otherwise H-covered Si(001)-2×1, band of the Si-Si stretch of SiH3 bonded to Si (mixed with the motion of the slab's own bonds; one mode per cell) at the reacting site after the step Si2H6(g) → SiH3* + SiH3* (at neighbouring atoms of two dimers in one row (bare Si and bare Ge)), 2.4 nm² cell | r2SCAN+rVV10 (remark: the product may have lower forms; less sure, as it couples to atoms that were held) | harmonic frequency: 463 1/cm | harmonic wavenumber ν̃ of the deuterated analogue (D instead of H): 453 1/cm